{"formula": "Ga3Al5N4P4", "sg": "Pm, no. 6", "case": "neutral V_N (next to 2 Al and 2 Ga), 32-atom supercell, elemental reference states", "xc": "HSE", "remark": "doubtful: it includes the strain energy of another functional's geometry", "formation energy [eV]": 3.03}
{"formula": "Hf4Zr3N7", "sg": "C2/m", "case": "neutral N vacancy (site 2 of 4), 42-atom cell, from the pure elements", "xc": "N12", "remark": "doubtful: it includes the strain energy of another functional's geometry", "formation energy [eV]": 2.94}
{"formula": "Ga3AlN2As2", "sg": "Cm, no. 8", "case": "neutral As_Ga (site 2 of 3), 32-atom supercell, elemental reference states", "xc": "GGA-PBEsol", "formation energy [eV]": 1.71}
{"formula": "HfZr3Al2C2", "sg": "P3m1, no. 156", "case": "neutral C_i, 32-atom supercell, elemental reference states", "xc": "optB88-vdW", "remark": "doubtful: it includes the strain energy of another functional's geometry", "formation energy [eV]": 0.70}
{"formula": "La4AsTe7", "sg": "P-4m2, no. 115", "case": "neutral V_Te (site 3 of 5), 24-atom supercell, elemental reference states", "xc": "DFT-LDA", "remark": "doubtful: it includes the strain energy of another functional's geometry", "formation energy [eV]": 0.63}
{"formula": "Hf2Ti2VN5", "sg": "R-3m, no. 166", "case": "neutral Hf_V, 40-atom supercell, elemental reference states", "xc": "r2SCAN+SOC", "remark": "doubtful: it includes the strain energy of another functional's geometry", "formation energy [eV]": -1.65}
{"formula": "Ba3NiN2O", "sg": "P4/mmm", "case": "neutral O vacancy, 28-atom cell, from the pure elements", "xc": "r2SCAN+rVV10", "formation energy [eV]": 5.96}
{"formula": "Ta3WS6Se2", "sg": "Imm2, no. 44", "case": "neutral V_Se, 24-atom supercell, elemental reference states", "xc": "rVV10", "formation energy [eV]": 1.99}
{"formula": "Hf3Mo2Pd", "sg": "Cmmm, no. 65", "case": "neutral Mo_Pd, 24-atom supercell, elemental reference states", "xc": "MACE-MPA-0 (machine-learned potential)", "formation energy [eV]": 1.70}
{"formula": "Ti2Ni9Zn", "sg": "P4/mmm", "case": "neutral Zn vacancy, 48-atom cell, from the pure elements", "xc": "MACE-MPA-0 (machine-learned potential)", "formation energy [eV]": 2.17}
{"formula": "Ag6InGa8", "sg": "R-3, no. 148", "case": "neutral V_Ga (9-fold site), 30-atom supercell, elemental reference states", "xc": "HSE", "remark": "doubtful: it includes the strain energy of another functional's geometry", "formation energy [eV]": 0.34}
{"formula": "Si5Ge4Sn", "sg": "C2, no. 5", "case": "neutral V_Sn, 40-atom supercell, elemental reference states", "xc": "GGA-PBEsol", "formation energy [eV]": 3.18}